First-principles data

formula, system, functional, remark, nuclear quadrupole coupling constant C_Q of ⁷¹Ga [MHz]
amorphous-phase InGaZnO4, "Ga atom (bonded to 4 O; 3.80 Å from the defect) at interstitial H (charge +1; as a hydroxyl; nearest metals Zn at 2.3 Å, Zn at 2.4 Å, Zn at 2.5 Å, In at 2.5 Å and In at 2.7 Å)", HSE06 on r2SCAN geometries, such values missed their lab check; a learned potential made the glass, 18.8